[HSEsol] Ti2Rh (I4/mmm), (001) facet, film thickness 14.5 Å: electron work function = 4.44 eV
[PBEsol+SOC] VCr2 (I4/mmm), (001) facet, film thickness 4.3 Å (remark: doubtful): electron work function = 3.84 eV
[HSE06] LaYNi4Ga2 (P-6m2), neutral La antisite on the Ni site (La(Ni)) (next to 3 Ga, 1 La, 3 Ni and 3 Y), 32-atom host supercell: near-Fermi-level density of states (DOS, window half-width ≈ 0.4 eV) = 0.512 states/eV per atom
[HSE06] Na2NiPbO4 (P2/m): calculated widest band gap in the vicinity of the Fermi level = 2.069 eV, calculated highest occupied to lowest unoccupied eigenvalue gap = 2.069 eV, largest local magnetic moment (spin contribution) = 1.744 μ_B
[PBEsol] TaIrCu4 (F-43m), neutral Ta antisite on the Ir site (Ta(Ir)), 24-atom supercell, elemental reference states: energy of formation = 1.51 eV
[r²SCAN0] Tl2SnFCl5 (I4mm): calculated E_gap = 4.88 eV
[r²SCAN+D4] Ga6AlAsSb6 (Imm2), neutral Al antisite on the Sb site (Al(Sb)) (site 2 of 3), 28-atom supercell, elemental reference states (remark: doubtful: it includes the strain energy of another functional's geometry): energy of formation = 1.75 eV
[PBEsol] Ir2In3, (0001)-oriented slab, approximately 11 Å thick: unit cell dimension a = 4.490 Å, mean distance to the closest neighbouring atom = 2.728 Å, height difference Δz between the highest and lowest atoms = 9.382 Å
[r²SCAN+D3(BJ)] zinc-blende indium monophosphide (F-43m), neutral interstitial O atom (O(i)), in the indium-rich limit, using a cell of 32 atoms (remark: doubtful: it includes the strain energy of another functional's geometry): energy of formation = -1.31 eV
[HSE06] Cs2TlVSe4 (I-42m), (100) surface, 12.7 Å film: calculated lowest direct bandgap = 2.227 eV
[r2SCAN] IrPdCuGa (F-43m), Ga-site Sn (Sn(Ga)), 1-in-8 replacement: near-Fermi-level density of states (DOS, window half-width ≈ 0.4 eV) = 0.352 states/eV per atom
[PBEsol] Ti5Re2Mo (Pmm2): volume per atom = 15.5 Å³/atom
[HSE06] In3Al2NP4 (Cm): calculated widest band gap in the vicinity of the Fermi level = 1.258 eV, calculated highest occupied to lowest unoccupied eigenvalue gap = 1.258 eV
[r2SCAN] tetragonal strontium titanium oxide, Sr-site vanadium, 1-in-8 replacement (remark: doubtful: differences from other cells or methods may come from unequal k-meshes, smearings or other settings): largest local magnetic moment (spin contribution) = 2.445 μ_B
[PET-OMat-S (machine-learned potential)] HfZr3Ir2Ga6 (R3m): formation energy = -0.61 eV atom⁻¹
[r²SCAN+SOC] SrRuGe3 (I4mm), (100) facet, film thickness 11.1 Å: electron work function = 3.81 eV
[r²SCAN+SOC] Ga4N3As (Cm), Pb substituting for Ga (next to 3 N), 1 in 16 (remark: doubtful: it includes the strain energy of another functional's geometry): substitutional energy = 3.54 eV
[LDA] Rb2Cu2ZrS4 (C2/m), (010) facet, film thickness 3.8 Å (remark: doubtful: it includes the strain energy of another functional's geometry): surface formation energy = 0.39 J/m2
[PBEsol] Co2N (dicobalt nitride) (Pnnm), (100) facet, film thickness 10.6 Å: electron work function = 4.54 eV
[PET-OMAD-S (machine-learned potential)] CaMg2Cu2 (Cmc21), (010) surface, 9.0 Å film: surface formation energy = 0.52 J/m2
[Hartree-Fock] rhombohedral lanthanum gallium oxide (R-3c), Ga-site Te (Te(Ga)), 1-in-6 replacement: total spin moment per cell = 1 μ_B, largest local magnetic moment (spin contribution) = 0.621 μ_B
[r²SCAN+D3(BJ)+SOC] BaHfAs2 (P63/mmc): near-Fermi-level density of states (DOS, window half-width ≈ 0.4 eV) = 0.139 states/eV per atom
[rev-vdW-DF2] CsBH4 (cesium tetrahydroborate) (F-43m), (001) facet, film thickness 14.4 Å: surface formation energy = 0.15 J/m2
[PBEsol] Hf3NbTi2C6 (C2/m), neutral Hf-on-Ti antisite, 24-atom cell, from the pure elements: energy of formation = -0.12 eV